lutetium aluminum garnet (Ia-3d); r2SCAN; (001) surface energy (lowest-energy termination) 1.64 J/m^2
Th5BaP6 (P-3m1), face: (0 0 1); r2SCAN; (001) surface energy (lowest-energy termination) 0.86 J/m^2; WF of the (001) termination with the lowest surface energy 3.00 eV
BaLa6Hf14N21 (P-3), face: (0 0 1); r2SCAN; (001) surface energy (lowest-energy termination) 1.05 J/m^2
Ti6C5O (P4/mmm), face: (0 0 1); PBEsol; (001) surface energy (lowest-energy termination) 1.57 J/m^2; WF of the (001) termination with the lowest surface energy 2.13 eV
V3Sc2Ag3O12 (Ia-3d), face: (0 0 1); r2SCAN; (001) surface energy (lowest-energy termination) 0.71 J/m^2
Rh3Ni7Ca2 (P6/mmm), face: (0 0 1), element: Rh; r2SCAN; (001) surface energy (lowest-energy termination) 1.04 J/m^2; WF of the (001) termination with the lowest surface energy 1.91 eV; fraction of the (001) surface made up of rhodium when viewed from the top 64 %
Al8Cu4Dy (I4/mmm), face: (0 0 1); r2SCAN; (001) surface energy (lowest-energy termination) 1.23 J/m^2
Ag2BaGeS4 (I-42m), face: (0 0 1); r2SCAN; (001) surface energy (lowest-energy termination) 0.35 J/m^2